crystal; functional; remark; result; measured
Fe2O3(0001) [R-3c] on InP(111)A [F-43m], fit 2; r2SCAN+rVV10 with HSE06 band edges; -; "Ev(Fe2O3) - Ev(InP) -1.77 eV; Ec(Fe2O3) - Ec(InP) 0.288 eV"; -
PbZrO3(100) [Pbam] on BaO(100) [Fm-3m]; r2SCAN+rVV10 with HSE06 band edges; -; "Ev(PbZrO3) - Ev(BaO) -0.193 eV; Ec(PbZrO3) - Ec(BaO) 0.114 eV"; -
CuAlS2(103) [I-42d] on CuInS2(103) [I-42d]; r2SCAN+rVV10 with HSE06 band edges; -; "Ev(CuAlS2) - Ev(CuInS2) -0.329 eV; Ec(CuAlS2) - Ec(CuInS2) 1.62 eV"; -
Pna21 CdP2(100) on Fd-3m Ge(110); r2SCAN+rVV10 with HSE06 band edges; -; "Ev(CdP2) - Ev(Ge) -1.17 eV; Ec(CdP2) - Ec(Ge) 0.280 eV"; -
AlGaAs2(112) [P-4m2] [zincblende (110)] on GaN(11-20) [P63mc]; r2SCAN+rVV10 with HSE06 band edges; -; "Ev(AlGaAs2) - Ev(GaN) 1.35 eV; Ec(AlGaAs2) - Ec(GaN) -0.102 eV"; -
P63/mmc InSe(0001) on Fm-3m MgO(100); r2SCAN+rVV10 with HSE06 band edges; -; "Ev(InSe) - Ev(MgO) 0.875 eV; Ec(InSe) - Ec(MgO) -4.70 eV"; -
I4/mmm Ba2SnO4(001) on R-3m Ba3Nb2O8(01-12); r2SCAN+rVV10 with HSE06 band edges; -; "Ev(Ba2SnO4) - Ev(Ba3Nb2O8) 1.79 eV; Ec(Ba2SnO4) - Ec(Ba3Nb2O8) 0.0263 eV"; -
Ba2HfS4(001) [I4/mmm] on BaGeF6(10-10) [R-3m]; r2SCAN+rVV10 with HSE06 band edges; -; "Ev(Ba2HfS4) - Ev(BaGeF6) 5.43 eV; Ec(Ba2HfS4) - Ec(BaGeF6) -1.50 eV"; -
KSmS2(10-14) [R-3m] on BaSnO3(110) [Pm-3m]; r2SCAN+rVV10 with HSE06 band edges; 4f levels left out; "Ev(KSmS2) - Ev(BaSnO3) 2.26 eV; Ec(KSmS2) - Ec(BaSnO3) 2.76 eV"; -
RbH(110) [Fm-3m] on CdSe(110) [F-43m], fit 3; r2SCAN+rVV10 with HSE06 band edges; -; "Ev(RbH) - Ev(CdSe) -0.866 eV; Ec(RbH) - Ec(CdSe) 1.65 eV"; -
Ba3Nb2O8(01-12) [R-3m] on CuInSe2(110) [I-42d]; r2SCAN+rVV10 with HSE06 band edges; -; "Ev(Ba3Nb2O8) - Ev(CuInSe2) -2.92 eV; Ec(Ba3Nb2O8) - Ec(CuInSe2) 2.53 eV"; -
CaCd2Sb2(0001) [P-3m1] on BaSnO3(110) [Pm-3m]; r2SCAN+rVV10 with HSE06 band edges; -; "Ev(CaCd2Sb2) - Ev(BaSnO3) 3.32 eV; Ec(CaCd2Sb2) - Ec(BaSnO3) 1.31 eV"; -
Li3P(0001) [P63/mmc] on YNbO4(010) [C2/c]; r2SCAN+rVV10 with HSE06 band edges; -; "Ev(Li3P) - Ev(YNbO4) 4.39 eV; Ec(Li3P) - Ec(YNbO4) 0.487 eV"; -
HfSiO4(100) [I41/amd] on Zn2SnO4(001) [Imma] [spinel (100)]; r2SCAN+rVV10 with HSE06 band edges; -; "Ev(HfSiO4) - Ev(Zn2SnO4) -2.00 eV; Ec(HfSiO4) - Ec(Zn2SnO4) 2.47 eV"; -
GeO2(10-10) [P3121] on SnO2(101) [P42/mnm]; r2SCAN+rVV10 with HSE06 band edges; -; "Ev(GeO2) - Ev(SnO2) 0.103 eV; Ec(GeO2) - Ec(SnO2) 2.68 eV"; -
GaSb(110) [F-43m] on ScNiSb(110) [F-43m]; r2SCAN+rVV10 with HSE06 band edges; -; "Ev(GaSb) - Ev(ScNiSb) -0.375 eV; Ec(GaSb) - Ec(ScNiSb) -0.121 eV"; -
Ag2MoO4(110) [Fd-3m] on BAs(110) [F-43m]; r2SCAN+rVV10 with HSE06 band edges; -; "Ev(Ag2MoO4) - Ev(BAs) -1.29 eV; Ec(Ag2MoO4) - Ec(BAs) 0.448 eV"; -
ThSe2(001) [Pnma] on MoSe2(0001) [P63/mmc]; r2SCAN+rVV10 with HSE06 band edges; -; "Ev(ThSe2) - Ev(MoSe2) 0.816 eV; Ec(ThSe2) - Ec(MoSe2) 0.465 eV"; -
HfS3(001) [P21/m] on Al2O3(01-12) [R-3c]; r2SCAN+rVV10 with HSE06 band edges; -; "Ev(HfS3) - Ev(Al2O3) 1.25 eV; Ec(HfS3) - Ec(Al2O3) -5.01 eV"; -
CsAu(100) [Pm-3m] on Ga2O3(100) [C2/m]; r2SCAN+rVV10 with HSE06 band edges; -; "Ev(CsAu) - Ev(Ga2O3) 2.82 eV; Ec(CsAu) - Ec(Ga2O3) -0.283 eV"; -
Ia-3 Sc2O3(100) on F-43m GaN(100); r2SCAN+rVV10 with HSE06 band edges; -; "Ev(Sc2O3) - Ev(GaN) -1.99 eV; Ec(Sc2O3) - Ec(GaN) 0.692 eV"; the interface of GaN with Sc2O3: valence band offset 0.8 eV (GaN's edge is the higher, pulsed laser deposited film, XPS), conduction band offset 2 eV (Sc2O3's edge is the higher, pulsed laser deposited film, XPS)
WSe2(0001) [P63/mmc] on BaSe3(100) [P-421m]; r2SCAN+rVV10 with HSE06 band edges; -; "Ev(WSe2) - Ev(BaSe3) 0.920 eV; Ec(WSe2) - Ec(BaSe3) 0.478 eV"; -
R-3m Cs2O(0001) on Fd-3m Ge(111); r2SCAN+rVV10 with HSE06 band edges; -; "Ev(Cs2O) - Ev(Ge) -0.409 eV; Ec(Cs2O) - Ec(Ge) 1.19 eV"; -
MoS2(0001) [P63/mmc] on NaBiO3(0001) [R-3]; r2SCAN+rVV10 with HSE06 band edges; -; "Ev(MoS2) - Ev(NaBiO3) 1.61 eV; Ec(MoS2) - Ec(NaBiO3) 0.425 eV"; -